Calculated properties

Ba2PI (R-3m) (element: Ba) was studied in r2SCAN+rVV10, where its minimum phonon wavenumber over q = 0 optical modes and cell-doubling modes (r²SCAN with a dispersion correction) equals 34 cm-1.
Within r2SCAN+rVV10, SrCu2SiTe4 (I-42m) (element: Cu) is found to have a minimum phonon wavenumber over q = 0 optical modes and cell-doubling modes (r²SCAN with a dispersion correction) of 21 cm-1.
Within r2SCAN+rVV10, AgScS2 (P-3m1) (element: Ag) is found to have a minimum phonon wavenumber over q = 0 optical modes and cell-doubling modes (r²SCAN with a dispersion correction) of 33 cm-1.
RbBaP (P-42<sub>1</sub>m) (element: Ba) was studied in r2SCAN+rVV10, where its minimum phonon wavenumber over q = 0 optical modes and cell-doubling modes (r²SCAN with a dispersion correction) equals 20 cm-1.